DFT results

Q: What does PBE give for ordered MgS₀.₆Se₀.₄ (R3m)?
A: The heat of formation is -1.35 eV per atom.

Task: estimate the HSE03 result for a two-dimensional structure of GeSb₂Te₄.
Answer: electron affinity (EA) 4.03 eV

Q: What does MACE-MPA-0 (machine-learned potential) give for MnFe₂Pt₂Ni₇ (Pmmm)?
A: The min. optical phonon freq. at Γ (imag. as negative) is 81.42 1/cm.

Task: estimate the PBE+D3(BJ) result for CdZnCl₂Br₂ (Cm) (+3% (100) biaxial strain, out-of-plane dimension fixed).
Answer: conduction-band effective mass 0.33 m₀

Q: What does mBJ give for Li₂Al₂Se₃Te (C2)?
A: The conduction-band effective mass is 0.39 m₀.

Task: estimate the r2SCAN result for CdHgZnTe₃ (Imm2) (+1.5% biaxial strain parallel to (001)).
Answer: reciprocal of the direction-averaged inverse hole effective mass 0.138 m₀, strain energy 1.980 meV/atom and average of the two in-plane principal stresses (tension taken as positive) 0.657 GPa

Q: What does r2SCAN give for LiNbO3-type NiTiO₃ (+2% biaxial strain parallel to (0001))?
A: The calculated Eg is 2.25 eV.

Q: What does PBE give for rutile MgF2 (P42/mnm)?
A: The calculated Eg is 6.83 eV.
Measurements on it find a band gap of 12.0 eV.

Q: What does PBEsol give for Li2InGa2As (P3m1)?
A: The mean density of states in a window of roughly ±0.2 eV centred on EF is 0.260 states/eV per atom.

Q: What does PBEsol give for Ba₂TiTaO₆ (P4/mmm)?
A: The cell parameter a is 4.039 Å, the lattice constant c is 8.088 Å, the theoretical density is 7.544 g cm⁻³ and the mean nearest-neighbour (NN) spacing is 2.168 Å.

Q: What does r2SCAN give for InGaS₃ (R3c) (-1.5% biaxial strain parallel to (0001)) (remark: without LO-TO splitting)?
A: The ω_max(Γ) is 366 1/cm.

Q: What does LDA give for Li4AgCl5 (R-3m)?
A: The heat of formation is -1.79 eV per atom.